{"formula": "monoclinic PaNd2Cs2Se6", "sg": "C2/m, #12", "xc": "r2SCAN+rVV10", "electron mass (at 18° from the normal to the bc plane) [m_e]": 1.1, "electron mass (along b) [m_e]": 1.3, "electron mass (at 18° from c) [m_e]": 1.8}
{"formula": "monoclinic HfK2Cl2F4", "sg": "C2/m, #12", "xc": "r²SCAN", "electron mass (at 24° from [10−1]) [m_e]": 3.5, "electron mass (at 20° from [101]) [m_e]": 8.5, "electron mass (along b) [m_e]": 12}
{"formula": "K2NiF4-type calcium orthogermanate", "xc": "r²SCAN", "electron mass (in the ab plane) [m_e]": 0.40, "electron mass (along c) [m_e]": 0.63}
{"formula": "tetragonal Be2SrAsP", "sg": "I4mm, #107", "xc": "r²SCAN", "electron mass (in the ab plane) [m_e]": 0.43, "electron mass (along c) [m_e]": 2.3}
{"formula": "tetragonal HfRb2Br5F", "sg": "I4mm, #107", "xc": "r2SCAN+rVV10", "electron mass (in the ab plane) [m_e]": 1.0}
{"formula": "triclinic C42H30N2O2", "sg": "P-1, #2", "xc": "r2SCAN+rVV10", "electron mass (at 12° from b) [m_e]": 2.1, "electron mass (at 13° from the normal to the bc plane) [m_e]": 5.6}
{"formula": "monoclinic C12H16S2", "sg": "Pc, #7", "xc": "r2SCAN+rVV10", "electron mass (at 21° from [101]) [m_e]": 1.7, "electron mass (along b) [m_e]": 6.8, "electron mass (at 20° from [10−1]) [m_e]": 12}
{"formula": "monoclinic TlSbC2O6", "sg": "C2/c, #15", "xc": "r2SCAN+rVV10", "electron mass (at 2° from c) [m_e]": 0.39, "electron mass (at 2° from the normal to the bc plane) [m_e]": 1.6, "electron mass (along b) [m_e]": 1.9}
{"formula": "triclinic C9H9NO3", "sg": "P-1, #2", "xc": "r2SCAN+rVV10", "electron mass (at 11° from [011]) [m_e]": 1.7, "electron mass (at 6° from [11−1]) [m_e]": 6.2, "electron mass (at 19° from the normal to the bc plane) [m_e]": 13}
{"formula": "monoclinic barium cerium niobate (Ba2CeNbO6)", "sg": "C2/m, #12", "xc": "r2SCAN+U", "electron mass (along b) [m_e]": 0.59, "electron mass (at 4° from c) [m_e]": 0.65, "electron mass (at 4° from the normal to the bc plane) [m_e]": 5.9}
{"formula": "KLiHgSe2", "sg": "C2/m", "xc": "r2SCAN+rVV10", "electron mass (along b) [m_e]": 0.12, "electron mass (along [101]) [m_e]": 0.19, "electron mass (at 20° from [10−1]) [m_e]": 0.44}
{"formula": "tetragonal FeCoCuF6", "sg": "P42nm, #102", "xc": "r2SCAN+U", "electron mass (in the ab plane) [m_e]": 9.5, "electron mass (along c) [m_e]": 4.7}
{"formula": "KHS3", "sg": "P21", "xc": "r²SCAN", "electron mass (at 10° from c) [m_e]": 1.5, "electron mass (along b) [m_e]": 1.6, "electron mass (at 10° from the normal to the bc plane) [m_e]": 3.3}
{"formula": "orthorhombic CuNdSrSe2S", "sg": "Cmcm, #63", "xc": "r²SCAN", "electron mass (along a) [m_e]": 0.35, "electron mass (along b) [m_e]": 0.83, "electron mass (along c) [m_e]": 0.95}
{"formula": "Lu2MnO2Se2", "sg": "P-4m2", "xc": "r²SCAN", "electron mass (in the ab plane) [m_e]": 1.3, "electron mass (along c) [m_e]": 6.2}
{"formula": "monoclinic Ti2KCl6", "sg": "C2/m, #12", "xc": "r2SCAN+U+rVV10", "electron mass (along b) [m_e]": 3.4, "electron mass (along a) [m_e]": 3.8}
{"formula": "Cs2NaTiOF5", "sg": "I4mm", "xc": "r²SCAN", "electron mass (in the ab plane) [m_e]": 20}
{"formula": "monoclinic MgBiF5", "sg": "P21/c, #14", "xc": "r²SCAN", "electron mass (along b) [m_e]": 0.75, "electron mass (at 13° from c) [m_e]": 0.95, "electron mass (at 13° from the normal to the bc plane) [m_e]": 1.2}
{"formula": "triclinic PON3F2", "sg": "P-1, #2", "xc": "r2SCAN+rVV10", "electron mass (at 19° from the normal to the ab plane) [m_e]": 7.4, "electron mass (at 22° from the normal to the bc plane) [m_e]": 23, "electron mass (at 13° from b) [m_e]": 47}
{"formula": "rhombohedral Al2TlRbCl8", "sg": "R-3, #148", "xc": "r2SCAN+rVV10", "electron mass (in the ab plane) [m_e]": 0.65, "electron mass (along c) [m_e]": 0.94}
{"formula": "tetragonal MnPbCl4", "sg": "I41/amd, #141", "xc": "r2SCAN+U+rVV10", "electron mass (in the ab plane) [m_e]": 1.0, "electron mass (along c) [m_e]": 1.3}
{"formula": "tetragonal PtCoSbO6", "sg": "P42nm, #102", "xc": "r2SCAN+U", "electron mass (in the ab plane) [m_e]": 15, "electron mass (along c) [m_e]": 44}
{"formula": "orthorhombic UPO5H", "sg": "Cmce, #64", "xc": "r2SCAN+U", "electron mass (along a) [m_e]": 8.1, "electron mass (along c) [m_e]": 43}
{"formula": "triclinic FeMnBi2O6", "sg": "P1, #1", "xc": "r2SCAN+U", "electron mass (along [110]) [m_e]": 1.0, "electron mass (at 2° from the normal to the ab plane) [m_e]": 10, "electron mass (at 2° from [1−10]) [m_e]": 12}